Calculated properties

[PBEsol] Ca1 Cu5 (P6/mmm): a = 5.031 Å, cell parameter along the c axis = 3.983 Å, ρ = 6.805 g/cm^3, nearest-neighbor distance averaged over all atoms = 2.538 Å [expt.: a = 5.1, c = 4.08 Å (Zn5Ca type)]
[PBEsol] Ag3 Cu3 Sn2 (Pmm2), +1% biaxial strain in the (001) plane: a = 4.535 Å, unit cell dimension b = 5.859 Å, cell parameter along the c axis = 4.887 Å, ρ = 9.613 g/cm^3, nearest-neighbor distance averaged over all atoms = 2.732 Å, shortest Ag–X distance (X in the first shell) = 2.718 Å